First-principles data

r2SCAN meta-GGA predicts that Cu₃NbSeS₃ in R3m has a mean on site force constant (Cu) of 76 N/m, a mean on site force constant (Nb) of 408 N/m, a mean on site force constant (Se) of 142 N/m and a mean on site force constant (S) of 158 N/m. r²SCAN+rVV10 predicts that BaCaZnSb2 in Cmc21 has a mean on site force constant (Ba) of 55 N/m, a mean on site force constant (Ca) of 74 N/m, a mean on site force constant (Zn) of 59 N/m and a mean on site force constant (Sb) of 90 N/m. r²SCAN+rVV10 gives sodium barium strontium antimonide (Na₃BaSr₂Sb₃) in Amm2 a mean on site force constant (Na) of 35 N/m, a mean on site force constant (Ba) of 57 N/m, a mean on site force constant (Sr) of 51 N/m and a mean on site force constant (Sb) of 64 N/m. r²SCAN+rVV10 predicts that C₁₄H₁₄Cu₂I₂N₄ in P1̄ has a mean on site force constant (Cu) of 97 N/m, a mean on site force constant (C) of 799 N/m, a mean on site force constant (N) of 632 N/m, a mean on site force constant (H) of 226 N/m and a mean on site force constant (I) of 44 N/m. r²SCAN+U predicts that BaNi(SO₄)₂ in C2/m has a mean on site force constant (Ba) of 88 N/m, a mean on site force constant (Ni) of 194 N/m, a mean on site force constant (S) of 1241 N/m and a mean on site force constant (O) of 368 N/m. r2SCAN meta-GGA gives YB₂C₂ in P4/mbm a mean on site force constant (Y) of 148 N/m, a mean on site force constant (B) of 383 N/m and a mean on site force constant (C) of 417 N/m. r²SCAN+rVV10 predicts that vanadium oxide (V₂O₅) in Pnma has a mean on site force constant (V) of 636 N/m and a mean on site force constant (O) of 274 N/m. r2SCAN meta-GGA gives Li₂B₁₀H₁₀ in P6₄22 a mean on site force constant (Li) of 32 N/m, a mean on site force constant (B) of 437 N/m and a mean on site force constant (H) of 151 N/m. r2SCAN meta-GGA predicts that iron aluminum silicide (FeAl₃Si₂) in Pbcn has a mean on site force constant (Fe) of 247 N/m, a mean on site force constant (Al) of 138 N/m and a mean on site force constant (Si) of 134 N/m. r2SCAN meta-GGA predicts that BaCl₂·H₂O in Pnma has a mean on site force constant (Ba) of 78 N/m, a mean on site force constant (O) of 575 N/m, a mean on site force constant (H) of 280 N/m and a mean on site force constant (Cl) of 41 N/m. r2SCAN meta-GGA gives SrAgScSe3 in P21/m a mean on site force constant (Ag) of 72 N/m, a mean on site force constant (Sr) of 58 N/m, a mean on site force constant (Sc) of 97 N/m and a mean on site force constant (Se) of 92 N/m. r2SCAN meta-GGA gives LaIr2B2C in I4/mmm a mean on site force constant (La) of 118 N/m, a mean on site force constant (Ir) of 244 N/m, a mean on site force constant (B) of 208 N/m and a mean on site force constant (C) of 313 N/m. r²SCAN+rVV10 predicts that mercury zinc selenide (HgZn₂Se₃) in Cc has a mean on site force constant (Hg) of 74 N/m, a mean on site force constant (Zn) of 98 N/m and a mean on site force constant (Se) of 133 N/m. r²SCAN+U gives cobalt rhodium oxide (Co₅RhO₈) in R3̄m a mean on site force constant (Co) of 367 N/m, a mean on site force constant (Rh) of 581 N/m and a mean on site force constant (O) of 271 N/m. r²SCAN+U gives cesium potassium cobalt fluoride (Cs₂KCoF₆) in Immm a mean on site force constant (Cs) of 35 N/m, a mean on site force constant (K) of 61 N/m, a mean on site force constant (Co) of 354 N/m and a mean on site force constant (F) of 83 N/m. r2SCAN meta-GGA predicts that Hf₃GeO₈ in P4̄3m has a mean on site force constant (Hf) of 361 N/m, a mean on site force constant (Ge) of 505 N/m and a mean on site force constant (O) of 256 N/m. r2SCAN meta-GGA predicts that tantalum antimonide (Ta₅Sb₄) in I4/m has a mean on site force constant (Ta) of 206 N/m and a mean on site force constant (Sb) of 181 N/m. r2SCAN meta-GGA gives MgZn3S4 in I-42m a mean on site force constant (Mg) of 121 N/m, a mean on site force constant (Zn) of 109 N/m and a mean on site force constant (S) of 149 N/m. r2SCAN meta-GGA gives zirconium titanium oxide (Zr₂TiO₆) in P4₂/mnm a mean on site force constant (Zr) of 312 N/m, a mean on site force constant (Ti) of 275 N/m and a mean on site force constant (O) of 194 N/m. r2SCAN meta-GGA gives Ba₂(O₂)F₂ in C2/m a mean on site force constant (Ba) of 115 N/m, a mean on site force constant (O) of 163 N/m and a mean on site force constant (F) of 52 N/m. r2SCAN meta-GGA gives Gd2Ru2O7 in Fd-3m a mean on site force constant (Gd) of 195 N/m, a mean on site force constant (Ru) of 429 N/m and a mean on site force constant (O) of 193 N/m. r2SCAN meta-GGA predicts that CaZnZr2N4 in Cmcm has a mean on site force constant (Ca) of 96 N/m, a mean on site force constant (Zn) of 233 N/m, a mean on site force constant (Zr) of 259 N/m and a mean on site force constant (N) of 200 N/m. r²SCAN+rVV10 predicts that aluminum selenide (Al₂Se₃) in Imm2 has a mean on site force constant (Al) of 175 N/m and a mean on site force constant (Se) of 138 N/m. r2SCAN meta-GGA gives potassium palladium sulfide (K₂PdS₂) in Immm a mean on site force constant (K) of 34 N/m, a mean on site force constant (Pd) of 184 N/m and a mean on site force constant (S) of 111 N/m. r2SCAN meta-GGA gives BaNpO4(OH)·H2O in P-1 a mean on site force constant (Ba) of 94 N/m, a mean on site force constant (Np) of 883 N/m, a mean on site force constant (O) of 271 N/m and a mean on site force constant (H) of 266 N/m. r2SCAN meta-GGA predicts that calcium rhodium phosphide (CaRh₂P₂) in I4/mmm has a mean on site force constant (Ca) of 95 N/m, a mean on site force constant (Rh) of 152 N/m and a mean on site force constant (P) of 154 N/m. r2SCAN meta-GGA predicts that Sr3FeN3 in P63/m has a mean on site force constant (Sr) of 93 N/m, a mean on site force constant (Fe) of 479 N/m and a mean on site force constant (N) of 164 N/m. r²SCAN+rVV10 gives yttrium copper manganese telluride (YCuMnTe₃) in Cmcm a mean on site force constant (Y) of 96 N/m, a mean on site force constant (Cu) of 74 N/m, a mean on site force constant (Mn) of 65 N/m and a mean on site force constant (Te) of 89 N/m. r2SCAN meta-GGA gives copper magnesium oxide (CuMgO₂) in I4₁/amd a mean on site force constant (Cu) of 215 N/m, a mean on site force constant (Mg) of 171 N/m and a mean on site force constant (O) of 190 N/m. r²SCAN+U gives Mg14CoVO16 in Pmmm a mean on site force constant (Mg) of 186 N/m, a mean on site force constant (Co) of 201 N/m, a mean on site force constant (V) of 295 N/m and a mean on site force constant (O) of 196 N/m. r²SCAN+U predicts that calcium magnesium vanadium oxide (CaMg₃₀VO₃₂) in P4/mmm has a mean on site force constant (Ca) of 282 N/m, a mean on site force constant (Mg) of 187 N/m, a mean on site force constant (V) of 291 N/m and a mean on site force constant (O) of 197 N/m. r2SCAN meta-GGA predicts that double perovskite LiLa₂TaO₆ has a mean on site force constant (Li) of 40 N/m, a mean on site force constant (La) of 185 N/m, a mean on site force constant (Ta) of 507 N/m and a mean on site force constant (O) of 175 N/m.